formula, symmetry, case, method, computed band gap [eV]
BaMn2C2, I4/mmm, "(100) surface, 8.9 Å film", PBEsol+DMFT, 0.00